First-principles data

TlCuZrSe3 (space group Cmcm) by r2SCAN → heat of formation -1.03 eV/atom
ZrYP<sub>2</sub> (space group R-3m, #166) by r²SCAN+D3(BJ) → heat of formation -1.75 eV/atom
GaNiSc<sub>2</sub> (space group P4/mmm, #123) by r²SCAN+rVV10 → heat of formation -0.60 eV/atom
Zr<sub>3</sub>N (space group P-31c, #163) by LDA (remark: doubtful: it includes the strain energy of another functional's geometry) → heat of formation -1.09 eV/atom
Mo<sub>2</sub>V<sub>3</sub> (space group R-3m, #166) by LDA (remark: doubtful: it includes the strain energy of another functional's geometry) → heat of formation -0.11 eV/atom
Sn<sub>4</sub>HfS<sub>9</sub>Se (space group Cm, #8), freestanding sheet, 1 ML by LDA (remark: doubtful: it includes the strain energy of another functional's geometry) → heat of formation -0.69 eV/atom
Ag<sub>2</sub>Ge<sub>4</sub>As<sub>3</sub>P<sub>3</sub> (space group P1, #1) by r2SCAN → heat of formation 0.02 eV/atom
HgSn<sub>5</sub>Se<sub>6</sub> (space group C2/m, #12) by PBEsol → heat of formation -0.38 eV/atom
RuSeTe (space group P2<sub>1</sub>3, #198) by PBEsol → heat of formation -0.41 eV/atom
SnIr<sub>2</sub>LaSb (space group P4/nmm, #129) by r²SCAN+SOC → heat of formation -0.72 eV/atom
WAs<sub>4</sub> (space group C2/c, #15) by HSE06 (remark: doubtful: it includes the strain energy of another functional's geometry) → heat of formation 0.03 eV/atom
BiSc<sub>2</sub>SbO<sub>8</sub> (space group Cmmm, #65) by PBEsol → heat of formation -2.21 eV/atom
GaV<sub>3</sub>N (space group Cmcm, #63) by r2SCAN → heat of formation -0.78 eV/atom
PbSnRh<sub>6</sub> (space group Cmmm, #65) by MS2 (remark: doubtful: it includes the strain energy of another functional's geometry) → heat of formation -0.17 eV/atom
Cd<sub>6</sub>YLa (space group P4/mmm, #123) by HSE06 → heat of formation -0.34 eV/atom
silica (space group Ibam, #72) by MACE-MPA-0 (machine-learned potential) → heat of formation -2.97 eV/atom; vs expt.: SiO2 (alpha quartz, P3121): formation enthalpy -910.94 kJ/mol
ScAu5 (space group P-62m) by HSE06 (remark: doubtful: it includes the strain energy of another functional's geometry) → heat of formation -0.41 eV/atom
Hf2Se3 (space group R-3) by TM (remark: doubtful: it includes the strain energy of another functional's geometry) → heat of formation -1.30 eV/atom
Au<sub>2</sub>AgCa<sub>3</sub>PSb<sub>2</sub> (space group Amm2, #38) by PET-OMat-S (machine-learned potential) → heat of formation -0.71 eV/atom
KCsI<sub>2</sub>O<sub>6</sub> (space group Pm, #6) by r2SCAN (remark: doubtful: two programs disagree under PBEsol) → heat of formation -1.11 eV/atom
In<sub>8</sub>N<sub>4</sub>P<sub>2</sub>SbAs (space group P1, #1) by LDA (remark: doubtful: it includes the strain energy of another functional's geometry) → heat of formation -0.01 eV/atom
CuPdZrMg (space group F-43m, #216) by optB88-vdW (remark: doubtful: it includes the strain energy of another functional's geometry) → heat of formation -0.41 eV/atom
CuPS<sub>3</sub> (space group C2/m, #12) by LDA (remark: doubtful: it relaxed to a cell whose proportions differ from the given one's by over 8%) → heat of formation -0.35 eV/atom
Nb<sub>2</sub>PtS<sub>6</sub> (space group C2/m, #12), freestanding sheet, 1 ML by rev-vdW-DF2 → heat of formation -0.92 eV/atom